formula  system  method  remark  result
a free-standing (011) film of 8 cation layers cut from polar orthorhombic (Pca21) HfO2  polar axis c, with 4 H2O taken up on each face and 1 × (H⁺ taken off on the positive face and H⁺ added on the negative face) per 37 Å² cell  r2SCAN+rVV10  not checked against measurements  average metal–oxygen bond distance for O bonded to 3 cations at the negatively poled surface 2.10 Å; mean atoms-in-molecules (AIM) charge per O atom bonded to 3 cations at the negative (P−) polar face -1.31 e; mean bond distance of OH with 1 neighboring cation at the surface with negative polarization charge 2.13 Å; mean q_Bader of OH bound to 1 cation (P− surface) -0.68 e; ⟨d(M–OH)⟩ for μ_2-OH on the P− face 2.19 Å; average net Bader charge of 2-fold cation-coordinated OH at the negative polar surface -0.70 e
a free-standing (001) film of 6 cation layers cut from antipolar orthorhombic (Pbca) ZrO2  indexed on a 10.1 × 5.3 × 5.1 Å cell, with 5 H2O taken up on each face per 53 Å² cell  r2SCAN+rVV10  not checked against measurements; some molecules are loosely bound and turn easily; sensitive to the arrangement of H  average bond length of 3-fold coordinated O at the surface with the higher vacuum level 2.11 Å; mean Bader charge on O atoms coordinated to 3 cations on the higher-vacuum-level face -1.33 e; ⟨d(OH–cation)⟩ for OH bound to 1 cation (higher-vacuum-level surface) 2.12 Å; mean net charge per OH from Bader analysis (bound to 1 cation, higher-vacuum-level face) -0.69 e; average bond length of OH bonded to 2 cations on the surface with the higher vacuum level 2.17 Å; atoms-in-molecules (AIM) charge averaged over OH species bonded to 2 cations on the face with the higher-lying vacuum level -0.68 e